Calculated properties

Q: What does r2SCAN give for hexagonal GaN in P6_3mc (wurtzite structure, in compression along [0001], other stresses relaxed)?
A: The compressive true stress σ_true at 12% compressive strain is 33.2 GPa, the compressive true stress σ_true at 12.8% compressive strain is 33.0 GPa, the compressive true stress σ_true at 14% compressive strain is 33.1 GPa and the compressive true stress σ_true at 16% compressive strain is 27.1 GPa.